{"formula": "Si(111), with one H on each top Si atom", "case": "etch step (*Si)Ge(OH)3 + HCl(g) → *SiH + GeCl(OH)3(g) (HCl breaking the last Ge-Si back bond), 1.15 nm² cell", "xc": "HSE06-D3(BJ)//r²SCAN+rVV10 with a CCSD(T) cluster correction", "remark": "r2SCAN+rVV10 missed its lab check on barriers", "intrinsic activation barrier (referenced to the adsorbed reactants) [eV]": 1.93, "transition-state energy minus the sum of the isolated reactant energies [eV]": 1.59, "ΔE‡_rev (adsorbed products → TS) [eV]": 1.95}
{"formula": "SiOCH model surface of methylated a-SiO2 (2.8 Si-CH3/nm², 1.4 OH/nm²)", "case": "reaction O-H* + SiMe3(NHSiMe3) → O-SiMe3* + SiMe3(NH2) (SiMe3(NHSiMe3) = hexamethyldisilazane), 1.45 nm² cell", "xc": "r²SCAN+rVV10", "remark": "this method missed its lab check on barriers; one patch of a glass that a learned potential made; the slab may have a lower form", "ΔE‡ (from the adsorbed state) [eV]": 0.82, "transition-state level, with the zero of energy at the separated reactants [eV]": -0.16}